{"compound": "gas-phase reaction Ga(nPr)3 → Ga(nPr)2 + nPr", "method": "PBE0-D3(BJ)", "Ga-C distance to the leaving ligand in the reactant [Å]": 1.978, "total Wiberg-Mayer bond order to the leaving ligand": 0.86, "relaxed force constant of the bond that breaks [N/m]": 213, "Bader charge on the leaving ligand in the reactant [e]": -0.43, "electronic dissociation energy to unrelaxed fragments [kJ/mol]": 338}
{"compound": "a-SiOCN containing 11 at.% H (Si40O40N18C10H14 cell)", "system": "reaction Si-N + H2 → Si-H + H-N of one molecule with one Si-N bond, attack at Si bearing 2 O and 2 N, on one 1.75 Å bond picked for its low-lying product, the leaving N shared by 3 Si at 125° and 126° to the bond", "method": "PBE0-D3(BJ) on r2SCAN+rVV10 geometries", "remark": "the same calculation in r2SCAN+rVV10 missed its lab check on reaction energies; the glass is a bond-switching model", "reaction energy (from the free gas and the empty glass, negative if favourable) [eV]": -0.31}
{"compound": "the aqueous cleavage of the Si-C bond of Si(OH)3-CH2SiH3 (a cluster model of SiC or SiCO) by acid hydrolysis with H3O⁺", "system": "4 further explicit waters, etchant at 1 mol/L, direct path with no adduct", "method": "r2SCAN-D4/SMD//B3LYP-D4", "remark": "this method missed its lab check; probably too high, as the hydronium must stay beside the bond", "Gibbs energy of the reactant complex relative to the separated reactants (25 °C) [kJ/mol]": 16.7, "Gibbs energy of the first transition state relative to the separated reactants (H transfer, 25 °C) [kJ/mol]": 142.6, "Gibbs energy of the intermediate relative to the separated reactants (with the bond whole, 25 °C) [kJ/mol]": 120.1, "Gibbs energy of the second transition state relative to the separated reactants (Si-O forms, Si-C breaks and H transfer, 25 °C) [kJ/mol]": 137.5, "Gibbs energy of the product complex relative to the separated reactants (25 °C) [kJ/mol]": -57.3}
{"compound": "free-standing HfO2 slab (parent phase: polar orthorhombic Pca21, orientation: (011), cation layers: 8)", "system": "polar along c, each face carrying 3 NH3 per 37 Å² surface cell", "method": "r2SCAN+rVV10", "remark": "not checked against measurements", "effective coordination number in cation layer 7 (counted from the polarization's positive face)": 6.6, "effective coordination number in cation layer 8 (counted from the polarization's positive face)": 6.8}
{"compound": "SiCl2F* → SiClF* + Cl* on the Si-terminated NiSi2(111) surface", "method": "RPBE//rev-vdW-DF2", "remark": "not checked against measurements", "reaction energy (each species adsorbed separately) [eV]": 0.12}
{"compound": "wet-etch step in which aqueous OH⁻ cleaves the Ge-H bond of the Ge cluster model GeH(GeH3)2-H", "system": "3 additional explicit water molecules, 1 M etchant, direct pathway without adduct formation", "method": "LC-ωPBE-D3(BJ)/SMD//B3LYP-D4", "remark": "this method missed its lab check; rough, as its top isn't a saddle; ωB97M-V's barriers for Ge and SiGe are far above those from measured etch rates", "Gibbs energy barrier at 25 °C (largest rise from the reactants or any minimum reached first) [kJ/mol]": 126.7, "log10 of the Eyring rate per bond in s⁻¹ (25 °C, 1 mol/L of etchant)": -9.4}
{"compound": "the gas-phase reaction InH2(NEtMe) → InH3 + MeN=CHMe", "method": "CCSD(T)//PBE0-D3(BJ)", "remark": "not checked against measurements", "activation enthalpy at 298 K (one step) [kJ/mol]": 130.0}
{"compound": "gaseous PClBr2", "system": "name: dibromochlorophosphine", "method": "ωB97M-V//ωB97X-D3(BJ)", "vertical ionization energy [eV]": 10.01}